DFT results

At the r2SCAN on HSE06 geometries level, a complex of substitutional manganese on the gallium site and a hydrogen interstitial in wurtzite gallium(III) nitride (charge +1, spin 2, about Cs symmetry, nucleus: Ga with 4 N at 1.93 to 1.95 Å, 3.32 Å from the atom with the most spin, mean of 2 alike) shows a quadrupole coupling eQVzz/h of ⁶⁹Ga of -5.50 MHz and a net spin on the atom (in its Voronoi cell) of 0.012 electrons.